First-principles data

When cubic KBaBi (F-43m) is calculated with r²SCAN+D4, the effective mass of electrons is 0.21 mₑ.

When rhombohedral NaGaO2 (R-3m) ((0001) in-plane biaxial strain of +2%) is calculated with PET-OMat-S (machine-learned potential), the strain energy is 8.201 meV atom⁻¹ and the average in-plane stress (tensile positive) is 5.990 GPa.

We ran AM05 on tetragonal Al4P2AsSb (I-4) and found that its V/N is 23 Å^3/atom.

When tetragonal NaAlGeO4 (I-4) is calculated with SevenNet-l3i5 (machine-learned potential) (remark: without LO-TO splitting), the ω_max(Γ) is 841 1/cm.

We ran PBEsol+DMFT on trigonal NbVN2 (P3m1) and found that its largest screened d-shell local moment in the paramagnetic phase is 0.298 μB, its max. d-shell μ_inst is 1.762 μB and its quasiparticle mass renormalisation is 1.296.

When CrFe2ZnN (P4/mmm) is calculated with MACE-MPA-0 (machine-learned potential), the E_form is -0.2 eV/atom.

We ran HSE06+D3(BJ) on trigonal Hf2TiTe6 (P-3m1) (remark: without LO-TO splitting) and found that its ω_max(Γ) is 290 1/cm.

When T′-La2CuO4 is calculated with hybrid DFT (HSE06), the softest optical mode frequency at q = 0 (negative if unstable) is 122.9 1/cm.

When tetragonal Zr2MoMg (P4/mmm) is calculated with DFT (PBEsol), the ρ(300 K) is 37 micro-ohm cm.

We ran DFT (r2SCAN) on BaScCuTe3 (Cmcm) and found that its unit cell dimension a is 4.344 angstrom, its unit cell dimension b is 14.80 angstrom, its length of lattice vector c is 11.06 angstrom, its ρ_calc is 5.871 g/cm3 and its mean nearest-neighbor separation is 2.817 angstrom.

We ran DFT (r2SCAN) on hexagonal RbAgS (P6_3/mmc) and found that its V/N is 27 Å^3/atom.

When monoclinic Mg4Pt3AuGa2 (C2) is calculated with PET-OMat-S (machine-learned potential), the bulk modulus B0 is 91 GPa.